Within PBEsol, diffusion of Cu along the fcc Ir Σ5 (210)[001] symmetric tilt GB (remark: the same calculation in r2SCAN missed its lab check) is found to have a relative energy of substitutional Cu, referenced to the most stable Cu state there of 0.00 eV, an excess energy of the Cu_Ir–V_Ir defect complex over the most favorable Cu state there of 1.25 eV and a ΔE of the Cu interstitial or interstitialcy vs. the most stable Cu configuration there of 0.43 eV. Cu diffusion along the coincidence interface of Ru(0001) with TiN(001) (lattices matched 16:11 by surface cells, in-plane rotation 4.3°, TiN lattice strained to fit by 3.1% and -0.2%) was studied in r2SCAN (remark: this method missed its lab check; an idealized interface), where its relative energy of substitutional Cu, referenced to the most stable Cu state there equals 0.00 eV and its excess energy of the Cu_Ru–V_Ru defect complex over the most favorable Cu state there equals 0.46 eV.